Calculated properties

rev-vdW-DF2 run on AuGaSSe [P3m1] finished: calculated density = 7.068 g/cm3, ⟨d_NN⟩ = 2.454 Å, lattice parameter a = 3.690 Å, c-axis lattice parameter = 7.527 Å, Au-site bond length averaged over the 4 nearest neighbours = 2.528 Å
PBEsol run on orthorhombic Al1 Pd1 Zr1 [Imma] finished: calculated density = 7.437 g/cm3, ⟨d_NN⟩ = 2.723 Å, lattice parameter a = 5.269 Å, lattice constant b = 5.297 Å, c-axis lattice parameter = 7.188 Å, Pd-site bond length averaged over the 6 nearest neighbours = 2.611 Å